Calculated properties

glassy InGaZnO4, O atom (neighbours Ga at 1.86 Å (which has 4 O), Zn at 1.98 Å (4 O), Zn at 2.24 Å (4 O), In at 2.25 Å (5 O); 2.43 Å from the defect) at an O vacancy (charge +2; the missing O was bonded to 2 In, 1 Ga and 1 Zn; nearest metals Ga at 2.1 Å, In at 2.4 Å, Zn at 2.6 Å, In at 2.8 Å and Zn at 3.2 Å), 1 eV broadening applied, energy calibrant: measured ZnO peak by r2SCAN with half a core hole (remark: such values missed their lab check; a learned potential made the glass; includes a lasting rearrangement of the glass) => O K-edge XANES onset energy at σ = 0.25 Mb 531.88 eV, centroid energy of the O K-edge absorption spectrum between 528 and 548 eV 538.54 eV, O K-edge XANES peak energy (peak 1 of 3) 534.9 eV, O K-edge NEXAFS peak energy (2nd peak out of 3) 540.8 eV, energy position of peak 3 of 3 in the O K-edge absorption spectrum 544.1 eV
amorphous In-Ga-Zn-O (In:Ga:Zn = 3:1:2), O atom (bonded to 2 In and 2 Zn; 3.44 Å from the defect) at interstitial H (charge -1; as H on metal; nearest metals In at 1.8 Å, Ga at 2.2 Å, Zn at 2.3 Å, In at 3.1 Å and In at 3.3 Å) by r2SCAN (remark: not checked against measurements; a learned potential made the glass; usually not the lowest form at this charge; without the cell's charged background, about 0.2 eV higher per unit of positive charge; with the core hole its sign may differ) => initial-state O 1s binding energy relative to the average for oxygen in the defect-free film 0.34 eV, defect-induced initial-state shift in the O 1s binding energy of the same atom -0.02 eV
bond scission of adsorbed MoO2I that gives MoO2* and I* on molybdenum (321) by harmonic transition-state theory on RPBE//rev-vdW-DF2 => log10 of the forward rate constant in s⁻¹ at 200 °C 11.2, log10 of the forward rate constant in s⁻¹ at 300 °C 11.3, log10 of the forward rate constant in s⁻¹ at 400 °C 11.5, log10(k_rev/s⁻¹) at 300 °C, per site at unit coverages 1.8
amorphous Ga2O3, O atom (bonded to 3 Ga; 2.73 Å from the defect) at an O vacancy holding two H (charge +2; as one H on metal and a hydroxyl; the missing O was bonded to 3 Ga; nearest metals Ga at 1.8 Å, Ga at 1.9 Å, Ga at 2.4 Å, Ga at 3.1 Å and Ga at 3.5 Å) by r2SCAN (remark: not checked against measurements; a learned potential made the glass; without the cell's charged background, about 0.2 eV higher per unit of positive charge; with the core hole its sign may differ) => initial-state O 1s binding energy relative to the average for oxygen in the defect-free film -0.10 eV, defect-induced initial-state shift in the O 1s binding energy of the same atom 0.06 eV